formula  case  method  remark  Li 1s core-level binding energy shift relative to substitutional Li on the Ga site in charge state -2 [eV]
hexagonal gallium mononitride  lithium-for-gallium substitution paired with a silicon-for-gallium substitution (LiGa–SiGa), charge -1, atom: Li with 4 N at 2.01 to 2.13 Å, part of the defect  PBEsol ΔSCF on r2SCAN geometries  such values missed their lab check, which had only other elements  0.61